Computed values

| Compound | Space group | System | Method | Remark | Result |
|---|---|---|---|---|---|
| I-copper tungsten selenide | - | T = 300 K | r²SCAN+rVV10 | - | cubic forces at classical thermal displacements percent of harmonic 17; four phonon percent of heat carrying phonons scattering 11; tunnelling percent of conductivity 1 |
| BiNiB3O7 | Aem2 | T = 600 K | r²SCAN+U | - | frequency below which heat is carried in 100 nm grains (50%) 159 cm-1; frequency below which heat is carried in 100 nm grains (90%) 683 cm-1 |
| Hg3Se2S | Cc | p-type conduction | r²SCAN + spin-orbit coupling | The undoped crystal's own electrons and holes change the coefficient by 10 μV/K or more up to 10¹⁹ per cm³ at 300 K, up to 10²⁰ at 600 K and up to 10²⁰ at 900 K, and the second set's often at heavier doping and lower temperature too. Those values, of which some even have their sign reversed, hang on the gap, and on giving electrons and holes the same relaxation time. r2SCAN can close a real gap. HSE06 gives these bands no gap | highest power factor over relaxation time (300 K) 10 ×10¹⁰ W/(m K² s); highest power factor over relaxation time (600 K) 32 ×10¹⁰ W/(m K² s); highest power factor over relaxation time (900 K) 52 ×10¹⁰ W/(m K² s) |
| gadolinium indate | Pnma | - | r²SCAN | - | rms displacement at 298 K (Gd, a) 0.066 Å; rms displacement at 298 K (Gd, b) 0.093 Å; rms displacement at 298 K (Gd, c) 0.075 Å; rms displacement at 298 K (In, a) 0.063 Å; rms displacement at 298 K (In, b) 0.067 Å; rms displacement at 298 K (In, c) 0.066 Å |
| Ga2GeS | I-42d | electrons | r²SCAN + spin-orbit coupling | - | Seebeck coefficient at 600 K (doping 1e+18 per cm³) -292 μV/K; Seebeck coefficient at 600 K (doping 1e+19 per cm³) -143 μV/K; Seebeck coefficient at 600 K (doping 1e+20 per cm³) -132 μV/K |
| SrCa2SbN | P4/mmm | - | r²SCAN | - | strongest infrared line 277 cm-1; strongest infrared line's intensity 2761 km/mol; total infrared intensity 4986 km/mol; highest polar longitudinal frequency 418 cm-1 |
| silver copper oxide Ag2Cu2O3 | I4_1/amd | - | r²SCAN and PBEsol+U | - | electronic permittivity 8.70; ionic permittivity 1.91; refractive index 2.95; birefringence 0.088; reflectance below the gap 0.244; electronic polarisability 15.9 Å³ per formula unit |
| Zn2TeSe | P-4m2 | - | r²SCAN+rVV10 | - | thermal pressure at 300 K (a) 1.4 MPa/K; thermal pressure at 300 K (b) 1.4 MPa/K; thermal pressure at 300 K (c) 1.4 MPa/K |
| Ge4Se3S | Pmn2_1 | - | r²SCAN | has imaginary modes | electronic permittivity 21.0; refractive index 4.58; birefringence 1.032; reflectance below the gap 0.412; electronic polarisability 38.3 Å³ per formula unit; highest polar longitudinal frequency 256 cm-1 |
| LiNbWO6 | P-421m | - | r²SCAN | - | highest mode slope 3.6 cm-1/GPa; highest mode Gruneisen parameter 0.42; least Gruneisen parameter of modes from 50 cm-1 -3.3; bulk modulus 113 GPa |
| rock-salt lanthanum monoarsenide | - | p-type conduction | r²SCAN + spin-orbit coupling | The undoped crystal's own electrons and holes change the coefficient by 10 μV/K or more up to 10¹⁹ per cm³ at 300 K, up to 10²⁰ at 600 K and up to 10²⁰ at 900 K, and the second set's often at heavier doping and lower temperature too. Those values, of which some even have their sign reversed, hang on the overlap, and on giving electrons and holes the same relaxation time. r2SCAN can close a real gap. HSE06 gives these bands no gap | highest power factor over relaxation time (300 K) 19 ×10¹⁰ W/(m K² s); highest power factor over relaxation time (600 K) 57 ×10¹⁰ W/(m K² s); highest power factor over relaxation time (900 K) 100 ×10¹⁰ W/(m K² s) |
| MoO(PO4) | P4/n | T = 300 K | r²SCAN+U+rVV10 | - | lattice thermal conductivity (a) 13 W/(m K); lattice thermal conductivity (b) 13 W/(m K); lattice thermal conductivity (c) 5.8 W/(m K) |
| RbLa9Ir4O24 | I4/m | - | r²SCAN | - | mean on site force constant (Rb) 42 N/m; mean on site force constant (La) 155 N/m; mean on site force constant (Ir) 660 N/m; mean on site force constant (O) 166 N/m |
| Sb8Se3S9 | P-1 | - | HSE | - | undoped carriers of each sign (900 K) 5.9e+15 per cm³ |
| lanthanum rhodium germanide LaRhGe2 | Cmcm | - | r²SCAN | - | phonon energy below which half of the resistivity at 77 K lies 11 meV |
| gallium aluminum telluride GaAl2Te3 | C2/m | T = 600 K | r²SCAN+rVV10 | - | cubic forces at classical thermal displacements percent of harmonic 25; four phonon percent of heat carrying phonons scattering 17; tunnelling percent of conductivity 3 |